Simulation summary

Task: estimate the AM05 result for TaFe4Zn (F-43m, No. 216).
Answer: magnetization M 1.00 Bohr magnetons per atom

Task: estimate the WC result for wurtzite MnSe (remark: not the ground state).
Answer: magnetization M 2.50 Bohr magnetons per atom

Task: estimate the OFR2 result for TiVCr2N4 (Pm) (remark: doubtful).
Answer: magnetization M 0.48 Bohr magnetons per atom

Task: estimate the DFT-HSE06 result for TiFeN (P4/nmm) (spins parallel).
Answer: magnetization M 0.88 Bohr magnetons per atom